First-principles data

V-Cu compound VCu in Pbcm | DFT-PBEsol | average volume per atom 12.2 Å³/atom
TbInSb2 in P4/mmm | r2SCAN+rVV10 | formation energy per atom -0.63 eV per atom
Hf2Te5 (hafnium telluride) in P21/m | DFT-r2SCAN | formation energy per atom -0.83 eV per atom
Ti3B2 (titanium boride) in Cmmm | DFT-r2SCAN (remark: the magnetic order is undecided) | net magnetization 0.00 μB per atom
palladium hydride (PdH) in Fm-3m | DFT-r2SCAN | formation energy per atom -0.06 eV per atom
Co2CrSi (cobalt chromium silicide) in Fm-3m | DFT-r2SCAN | formation energy per atom -0.32 eV per atom
Nb3Mn3Si2B in P-62m | DFT-r2SCAN | net magnetization 0.00 μB per atom
orthorhombic cobalt ditelluride | r2SCAN+D4 | bulk modulus B 79 GPa
MnFe6In3GaTiO18 in P3 | r2SCAN+U | crystallographic density Dx 5.82 g/cm3 | E_hull (compound itself excluded from the hull) 47 meV atom⁻¹
LaY2GaO6 (lanthanum yttrium gallium oxide) in Cc | DFT-r2SCAN | crystallographic density Dx 5.69 g/cm3 | E_hull (compound itself excluded from the hull) 27 meV atom⁻¹ | E_coh per atom 6.61 eV per atom
YTi3O6 (yttrium titanium oxide) in Ia-3 | r2SCAN+U | average volume per atom 11.9 Å³/atom
Bi3GaSe6 (bismuth gallium selenide) in Pnma | DFT-r2SCAN | net magnetization 0.00 μB per atom